Calculated properties

- unsupported 6-cation-layer HfO2 (100) slab cleaved from the monoclinic P21/c phase, with 1 NH in place of 1 O per face in a 27 Å² surface unit cell: r²SCAN+rVV10 (remark: not checked against measurements) average surface M–O_2c bond length 1.99 Å, average Bader charge of 2-fold coordinated surface O -1.24 e, average surface M–O_4c bond length 2.22 Å, average Bader charge of 4-fold coordinated surface O -1.38 e, avg. M–OH bond length (surface OH, bound to 2 cations) 2.14 Å, Bader group charge averaged over surface OH species with 2-fold cation coordination -0.69 e